Crystal & Symmetry & Theory & Result \\
\hline
BrCl$_{6}$ & P622 & r²SCAN+rVV10 & Cl EFG V$_{zz}$ 52.91 10²¹ V/m²; EFG asymmetry parameter η at Cl 0.11; NQR frequency ν(³⁵Cl) 52.36 MHz; ³⁵Cl quadrupolar coupling constant C$_{Q}$ 104.53 MHz \\
Sn$_{2}$In$_{4}$MgCa & P4/mmm & r²SCAN & density ρ 6.21 g/cm3; energy above the convex hull of competing phases 65 meV atom⁻¹; cohesive energy per atom 2.70 eV/atom; electronic DOS g(E$_{F}$) 0.41 per eV per atom \\